DFT results

* SiGeC4N8 [P-43m]: TPSS volume 22 Å³ per atom
* RbZnP [P6_3/mmc]: optPBE-vdW mean electron effective mass 0.12 electron masses
* NiAl5, (110) film, ≈8 Å thick, Al → Ti substitution at the outermost Al sites: DFT-r2SCAN theoretical band gap 0.0 eV
* Mo2Ru3Ni [P-6m2], tungsten at the molybdenum position (WMo), 12.5% W doping: DFT-PBEsol density of states within about 0.4 eV of the Fermi level 1.159 states/eV per atom, spin polarisation near the Fermi level -5.01 %, largest spin moment on one atom 0.247 μB
* Y7Ni2TeSe [Imm2]: DFT-PBEsol density of states within about 0.4 eV of the Fermi level 0.919 states/eV per atom, energy of mixing from Y7Ni2Te2 and Y7Ni2Se2 in the Imm2 structure 1.352 meV/atom
* Sn3Ge2 [Imma]: DFT-PBEsol formation energy 0.1 eV per atom
* BaRh2GeP [I4mm]: PET-OMat-S (machine-learned potential) shear modulus (Hill average) 38.35 GPa, Young's modulus (Hill average) 98.37 GPa, elastic constant C11 143.2 GPa, elastic constant C12 55.69 GPa, elastic constant C13 46.74 GPa, elastic constant C33 104.1 GPa
* Ni7Cu5 [Pmm2]: DFT-HSE06 density of states within about 0.4 eV of the Fermi level 0.318 states/eV per atom, spin polarisation near the Fermi level -26.09 %, largest spin moment on one atom 0.884 μB
* CuBr2 [C2/m]: rev-vdW-DF2 density of states within about 0.2 eV of the Fermi level 0.665 states/eV per atom, mean Fermi velocity 3.536 10⁵ m/s
* WMoS3Se [Cm], sheet, 1-layer slab: MACE-MPA-0+D3(BJ) (machine-learned potential) cleavage energy 0.5 J/m²
* 1T'-TaTe2 [C2/m]: rVV10 density of states within about 0.4 eV of the Fermi level 0.420 states/eV per atom
* Hf4ZrC2N3 [I4mm], neutral Zr vacancy, 50-atom cell: DFT-HSE06 density of states within about 0.4 eV of the Fermi level 0.196 states/eV per atom
* BaYAg2 [P4/mmm]: PET-OMAD-S (machine-learned potential) (remark: without LO-TO splitting) highest zone-center phonon frequency 132 cm⁻¹
* LaPt3Sn [P2]: DFT-r2SCAN density of states within about 0.4 eV of the Fermi level 0.403 states/eV per atom
* Sr3Mg3In8 [Immm], yttrium at the strontium position (YSr) (17-fold site), 11.1% Y doping: optB88-vdW density of states within about 0.4 eV of the Fermi level 0.387 states/eV per atom
* (001) CrAsTe surface [P2_13], 12.5 Å thick film: DFT-r2SCAN ionization potential 5.0 eV
* NbCu2 [P6_3/mmc], neutral copper-on-niobium antisite defect (CuNb), 36-atom simulation cell: DFT (LDA) density of states within about 0.4 eV of the Fermi level 1.019 states/eV per atom
* Hf2TaC2N [P3m1], (11-20) surface, 9.6 Å film: optB88-vdW density of states within about 0.2 eV of the Fermi level 0.351 states/eV per atom
* Mg6PtGa2 [P-62m]: PET-OMat-S (machine-learned potential) volume 20 Å³ per atom
* La4SSe5 [Immm]: DFT-r2SCAN (remark: doubtful) hole mass (harmonic mean over directions) 0.777 m_e
* (010) Ga3Al2P4Sb surface [Imm2], 7.9 Å thick film: DFT-HSE06 ionization potential 5.2 eV
* Ca9In3O2 [P-3m1]: DFT-r2SCAN lattice constant a 6.997 Å, lattice constant c 8.557 Å
* Ba4In4AsP3 [Pm]: rMS-RPBEl (remark: doubtful: it includes the strain energy of another functional's geometry) formation energy -0.8 eV per atom
* Au12Cu3Zn [P4/mmm], neutral gold vacancy (VAu) (site 4 of 5), 32-atom simulation cell: optPBE-vdW density of states within about 0.4 eV of the Fermi level 0.294 states/eV per atom